Calculated properties

RPBE on rescaled PBEsol geometries run on Mo [Im-3m], step along [010] on the (100) surface, unreconstructed, one layer high, from the vicinal (701) surface with terraces 10.9 Å wide (remark: the same calculation in r2SCAN+rVV10 missed its lab check; not converged with the slab's thickness or the k-mesh) finished: step energy per repeat unit along the edge = 16 meV, step energy per unit length = 5.1 meV/Å
RPBE on rescaled PBEsol geometries run on ruthenium aluminide [Pm3̄m], step (edge ∥ [011]) on the (100) surface (Al termination), unreconstructed, one layer high, from the vicinal (3 -1 1) surface with terraces 6.3 Å wide, second lowest-energy edge termination in PBEsol at midway chemical potentials, whose least coordinated atom is Al with 4 neighbours, with 1 more Al atom per period than the crystal and its terraces would have (remark: the same calculation in r2SCAN+rVV10 missed its lab check) finished: E_step per period (μ halfway between the pure-element limits) = 1764 meV, ledge energy per unit length at the centre of the chemical potential window set by the pure elements = 413.0 meV/Å, E_step per period (Ru-rich, μ_Ru = μ of pure Ru) = 2393 meV, E_step per period (Al-rich, μ_Al = μ of pure Al) = 1135 meV
RPBE on rescaled PBEsol geometries run on cobalt disilicide, A-type step on the (111) surface, fluorite structure, unreconstructed, terrace ending in a whole Si-Co-Si layer, one layer high, from the vicinal (112) surface with terraces 8.7 Å wide, third lowest-energy edge termination in PBEsol at midway chemical potentials, whose least coordinated atom is Co with 4 neighbours, with 1 fewer Si atom per period than the crystal and its terraces would have (remark: the same calculation in r2SCAN+rVV10 missed its lab check) finished: E_step per period (μ halfway between the pure-element limits) = 1152 meV, ledge energy per unit length at the centre of the chemical potential window set by the pure elements = 302.6 meV/Å, E_step per period (Co-rich, μ_Co = μ of pure Co) = 834 meV, E_step per period (Si-rich, μ_Si = μ of pure Si) = 1470 meV
RPBE on rescaled PBEsol geometries run on molybdenum disilicide, step edge parallel to [11̄1] between (110) terraces, C11b structure, unreconstructed, one layer high, from the vicinal (4 3 -1) surface with terraces 13.7 Å wide, third lowest-energy edge termination in PBEsol at midway chemical potentials, whose least coordinated atom is Mo with 5 neighbours, with 1 fewer Si atom per period than the crystal and its terraces would have (remark: the same calculation in r2SCAN+rVV10 missed its lab check) finished: E_step per period (μ halfway between the pure-element limits) = 1314 meV, ledge energy per unit length at the centre of the chemical potential window set by the pure elements = 288.0 meV/Å, E_step per period (Mo-rich, μ_Mo = μ of pure Mo) = 964 meV, E_step per period (Si-rich, μ_Si = μ of pure Si) = 1663 meV
LDA on rescaled PBEsol geometries run on ruthenium [P6₃/mmc], step edge parallel to [1̄21̄0] between (101̄0) terraces, unreconstructed, terrace ending in a close pair of planes, one layer high, from the vicinal (30-31) surface with terraces 12.7 Å wide, lowest-energy edge termination in PBEsol, whose least coordinated atom is Ru with 8 neighbours (remark: the same calculation in r2SCAN+rVV10 missed its lab check) finished: step energy per repeat unit along the edge = 282 meV, step energy per unit length = 105.4 meV/Å
RPBE on rescaled PBEsol geometries run on nickel monoaluminide [Pm3̄m], step edge parallel to [11̄0] between (110) terraces, unreconstructed, one layer high, from the vicinal (4 4 -1) surface with terraces 11.4 Å wide, second lowest-energy edge termination in PBEsol at midway chemical potentials, whose least coordinated atom is Ni with 7 neighbours, with 0.5 fewer Al atoms per period than the crystal and its terraces would have (remark: the same calculation in r2SCAN+rVV10 missed its lab check) finished: E_step per period (μ halfway between the pure-element limits) = 698 meV, ledge energy per unit length at the centre of the chemical potential window set by the pure elements = 169.4 meV/Å, E_step per period (Ni-rich, μ_Ni = μ of pure Ni) = 376 meV, E_step per period (Al-rich, μ_Al = μ of pure Al) = 1020 meV